orthorhombic SrCuO2, bands: r2scan, kelvin: 600 by r2SCAN+DMFT on the frontier bands at 600 K -> instantaneous local moment along one axis by DMFT on the frontier bands 0.98 μB